* RbPu2F8 (No. 12): r²SCAN+U cell volume per atom 15.7 Å³/atom
* CsSmMnBr6 (No. 149): r²SCAN+U+rVV10 closest Mn–Br contact distance 2.70 Å, closest Sm–Br contact distance 2.85 Å, closest Cs–Br contact distance 3.56 Å
* Cs2PdBrCl5 (No. 107): r²SCAN+rVV10 Cs 5p orbital occupancy per atom 6.0, VBM-referenced center of mass of the occupied Cs 5p partial DOS -5.86 eV, Pd 4d orbital occupancy per atom 8.3, VBM-referenced center of mass of the occupied Pd 4d partial DOS -3.46 eV, Br 4p orbital occupancy per atom 5.4, VBM-referenced center of mass of the occupied Br 4p partial DOS -1.10 eV
* Hf2ZrIr2In3 (No. 38): r2SCAN meta-GGA Bader volume averaged over Hf sites 14.1 Å3, Bader volume averaged over Zr sites 14.1 Å3, Bader volume averaged over Ir sites 24.1 Å3, Bader volume averaged over In sites 22.8 Å3
* CaMnP2 (No. 62): r2SCAN meta-GGA Mn 3d orbital occupancy per atom 5.6, occupied Mn 3d band center relative to the Fermi level -3.36 eV, P 3p orbital occupancy per atom 4.1, occupied P 3p band center relative to the Fermi level -3.35 eV
* Y2Cu5Zn12 (No. 166): r2SCAN meta-GGA reflectance dip wavelength 470 nm, minimum reflectance of the dip 43 %
* C11H13BrO3 (No. 5): r²SCAN+rVV10 shifted to the HSE06 gap static refractive index n(0) 1.70, ε∞ 2.87, n(589 nm) 1.73, optical birefringence (λ → ∞) 0.247, double refraction for 589 nm light 0.277, reciprocal dispersive power 30
* Cs2PtSb2 (Cmcm): GW (G₀W₀@r²SCAN) computed lowest direct bandgap 1.45 eV, VBM quasiparticle weight Z 0.73, renormalisation factor Z at the conduction-band minimum 0.75, computed energy gap including spin-orbit interaction 1.33 eV, computed direct band gap with SOC 1.36 eV